Simulation summary

At the rev-vdW-DF2 on r2SCAN+rVV10 geometries level, single Mn atom on suspended pristine single-layer h-BN, 6% biaxial tension applied (remark: not checked against measurements; assumes that the spin changes freely) shows a barrier to pass through the sheet from where it lands of 2.69 eV.
According to rev-vdW-DF2 on r2SCAN+rVV10 geometries, single Sr atom on unsupported 1H-phase MoS2 monolayer with one substitutional O at an upper-face S site (remark: not checked against measurements; assumes that the spin changes freely) has a barrier to pass through the sheet from where it lands (from above) of 7.72 eV and a barrier to pass through the sheet from where it lands (from below) of 6.83 eV.
At the RPBE on r2SCAN+rVV10 geometries level, one Pb atom on free-standing monolayer GaSe with one Se vacancy in the upper face (remark: not checked against measurements; from below, a trap on the path costs more to leave; assumes that the spin changes freely) shows a barrier to pass through the sheet from where it lands (from above) of 2.22 eV and a barrier to pass through the sheet from where it lands (from below) of 1.20 eV.
At the r2SCAN+rVV10 level, single V atom on freestanding monolayer 1H-MoSe2 with one Mo and three adjacent Se atoms removed from the upper face (remark: not checked against measurements; leaving the opening costs more) shows a barrier to pass through the sheet from where it lands (from above) of 0.82 eV and a barrier to pass through the sheet from where it lands (from below) of 0.82 eV.
At the HSE06+rVV10 on r2SCAN+rVV10 geometries level, single Co atom on freestanding 1H-phase MoSe2 monolayer with both Se atoms removed from each of two neighbouring columns (remark: not checked against measurements; the path didn't fully converge; assumes that the spin changes freely; leaving the opening costs more) shows a barrier to pass through the sheet from where it lands of 1.12 eV and a barrier to pass through the sheet from its deepest site of 0.94 eV.
According to rev-vdW-DF2 on r2SCAN+rVV10 geometries, one Sr atom on substrate-free graphene with a V6 hole (one C6 ring removed) and one F attached to each of its 6 rim atoms (remark: not checked against measurements; a trap on the path costs more to leave; leaving the opening costs more) has a barrier to pass through the sheet from where it lands of 0.19 eV.
According to rev-vdW-DF2 on r2SCAN+rVV10 geometries, 1T-PtS2 monolayer, free-standing, with one top-side S point vacancy and one Zn atom (remark: not checked against measurements; assumes that the spin changes freely) has a barrier to pass through the sheet from where it lands (from above) of 1.77 eV and a barrier to pass through the sheet from where it lands (from below) of 1.52 eV.
At the RPBE-D3(0) on r2SCAN+rVV10 geometries level, one N atom on free-standing monolayer h-BN with a four-atom hole (one N and its three neighbours) whose 6 rim atoms are replaced by O (remark: r2SCAN+rVV10 missed the one such barrier measured; the atom probably desorbs more easily than it passes; changing places with one of the sheet's atoms may be far easier; partly strain, at r2SCAN+rVV10's lattice constant) shows a barrier to pass through the sheet from where it lands of 0.70 eV.
At the rev-vdW-DF2 on r2SCAN+rVV10 geometries level, one Sr atom on free-standing monolayer 1T-HfS2 with two S vacancies, one in each face and as close as they can be (remark: not checked against measurements; assumes that the spin changes freely) shows a barrier to pass through the sheet from where it lands of 1.84 eV.
At the RPBE-D3(0) on r2SCAN+rVV10 geometries level, one N atom on free-standing graphene with a 21.8° tilt boundary of pentagons and heptagons (remark: r2SCAN+rVV10 missed the one such barrier measured; bonds of the sheet break open; only between two bound sites, not for getting free; leaving the opening costs more; partly strain, at r2SCAN+rVV10's lattice constant) shows a barrier to pass through the sheet from where it lands of 1.20 eV.